Computed values

A sheet of indium monosulfide was studied in PBE0@PBE, where its electron affinity equals 3.05 eV.